compound, symmetry, system, functional, remark, ΔEf [eV]
monoclinic Pt2Ni3B2, "C2/m, No. 12", "neutral missing B atom (VB), 35-atom cell, from the pure elements", r2SCAN, -, 1.16
NiTa2S6, -, "neutral missing S atom (VS) (next to 1 Ni and 2 Ta) in a sheet, 27-atom cell, from the pure elements", LDA, doubtful: it includes the strain energy of another functional's geometry, 2.70
orthorhombic Mg2Cd4SeTe5, "Pmm2, No. 25", "neutral missing Te atom (VTe) (site 4 of 5), 24-atom cell, from the pure elements", PET-OMat-S (machine-learned potential), -, 2.64
tetragonal VO (vanadium monoxide), "P4/nmm, No. 129", "neutral H interstitial defect (H(i)), 32-atom cell, O-rich", HSE06, doubtful: it includes the strain energy of another functional's geometry, -2.94
tetragonal Ta4Nb, "I4/m, No. 87", "neutral missing Nb atom (VNb), 25-atom cell, Nb-rich", PBEsol, -, 3.19
monoclinic GeSi5, "C2, No. 5", "neutral Ge-on-Si antisite (GeSi) (site 1 of 6), 48-atom cell, Ge-rich", SevenNet-0 (machine-learned potential), -, -0.05
hexagonal CdZn2S2Se, "P6_3mc, No. 186", "neutral missing Se atom (VSe), 48-atom cell, from the pure elements", PET-OMat-S+D3(BJ) (machine-learned potential), -, 3.19
monoclinic Ga2Te5 (digallium pentatelluride), "C2/m, No. 12", "neutral missing Ga atom (VGa), 35-atom cell, Te-rich", PET-OMat-S (machine-learned potential), doubtful: it includes the strain energy of another functional's geometry, 1.08
rhombohedral V2Ti2MoC5, "R3m, No. 160", "neutral Ti-on-vanadium antisite (Ti(V)) (site 2 of 2), 40-atom cell, from the pure elements", HSE06, doubtful: it includes the strain energy of another functional's geometry, -1.27
TiAg2Cu3Al4, Cm, "neutral Ag vacancy (13-fold site), 30-atom cell, from the pure elements", PET-OMat-S (machine-learned potential), -, 0.56
monoclinic Na2AcYSe4, "P2/m, No. 10", "neutral missing Ac atom (VAc), 32-atom cell, from the pure elements", PBEsol, -, 8.48
orthorhombic GaAl3Sb4, "Amm2, No. 38", "neutral Sb self-interstitial (Sb(i)), 32-atom cell, from the pure elements", AM05, doubtful: it includes the strain energy of another functional's geometry, 2.64
monoclinic Rh3PtTe8, "C2/m, No. 12", "neutral missing Rh atom (VRh) (site 1 of 2), 36-atom cell, from the pure elements", r2SCAN, "doubtful: the cell, or its vacuum, may be too small for this result", 2.02
rhombohedral NaMoCl6, "R-3, No. 148", "neutral Cl self-interstitial (Cl(i)), 32-atom cell, from the pure elements", PBEsol, -, 0.52
monoclinic PdSnSe4, "C2/m, No. 12", "neutral Sn-on-Se antisite (SnSe) (next to 1 Pd and 2 Sn), 36-atom cell, from the pure elements", optB88-vdW, doubtful: it includes the strain energy of another functional's geometry, 0.73
Pb4Sn2Se5Te, P3m1, "neutral Pb vacancy (site 2 of 4), 36-atom cell, from the pure elements", MACE-MPA-0 (machine-learned potential), -, 1.07
In5Ga2P4As3, Cm, "neutral As vacancy (next to 1 Ga and 3 In), 42-atom cell, from the pure elements", HSE06, doubtful: it includes the strain energy of another functional's geometry, 3.03
trigonal NaSr2Ta3O9, "P-3m1, No. 164", "neutral missing Ta atom (VTa) (site 2 of 2), 30-atom cell, from the pure elements", BEEF-vdW, doubtful: it includes the strain energy of another functional's geometry, 4.58
tetragonal Nb2MoSi2, "P4/mbm, No. 127", "neutral Nb-on-Mo antisite (NbMo), 30-atom cell, from the pure elements", LDA, doubtful: it includes the strain energy of another functional's geometry, -0.54
AgCu2GaS4, Pmn21, "neutral Cu vacancy, 32-atom cell, from the pure elements", PET-MAD-S 1.6 (machine-learned potential), -, 1.98
tetragonal TiS2 (titanium disulfide), "I4/m, No. 87", "neutral missing Ti atom (VTi), 36-atom cell, S-rich", MS0, doubtful: it includes the strain energy of another functional's geometry, 2.31
orthorhombic PbCd3SeTe3, "Pmm2, No. 25", "neutral Se-on-Te antisite (SeTe) (next to 3 Cd and 1 Pb), 32-atom cell, from the pure elements", PBEsol, -, -0.36
tetragonal Ba2Au, "I4/mcm, No. 140", "neutral missing Ba atom (VBa), 24-atom cell, Ba-rich", PBEsol, -, 1.11
orthorhombic YZr3N4, "Cmmm, No. 65", "neutral missing N atom (VN) (next to 1 Y and 5 Zr), 32-atom cell, from the pure elements", PET-OMAD-S (machine-learned potential), -, 3.55
tetragonal Pd9CuIn2, "P4/mmm, No. 123", "neutral missing Pd atom (VPd) (site 4 of 4), 24-atom cell, from the pure elements", HSE06, doubtful: it includes the strain energy of another functional's geometry, 1.07
tetragonal Pt5SnSb, "P4/mmm, No. 123", "neutral missing Pt atom (VPt) (12-fold site), 28-atom cell, from the pure elements", MACE-MPA-0 (machine-learned potential), -, 0.14
monoclinic Ti5Hf2C2N5, "C2/m, No. 12", "neutral missing Hf atom (VHf), 42-atom cell, from the pure elements", optB88-vdW, doubtful: it includes the strain energy of another functional's geometry, 4.39
rhombohedral Mg2RuGa3, "R-3m, No. 166", "neutral Ga-on-Ru antisite (GaRu), 24-atom cell, from the pure elements", HSE06, doubtful: it includes the strain energy of another functional's geometry, 2.33
tetragonal NaGaGeO4, "I-4, No. 82", "neutral O self-interstitial (O(i)), 35-atom cell, from the pure elements", r2SCAN+D3(BJ), -, 1.59
tetragonal SrCuGa6, "P4/mmm, No. 123", "neutral missing Ga atom (VGa) (next to 2 Cu and 3 Ga), 32-atom cell, from the pure elements", r2SCAN, -, 1.11
cubic ScCu5, "F-43m, No. 216", "neutral missing Sc atom (VSc), 48-atom cell, Cu-rich", vdW-DF3-opt1, doubtful: it includes the strain energy of another functional's geometry, 2.44
hexagonal Hf3Ti2Pt3, "P6_3/mcm, No. 193", "neutral missing Hf atom (VHf), 32-atom cell, from the pure elements", PBEsol, -, 3.57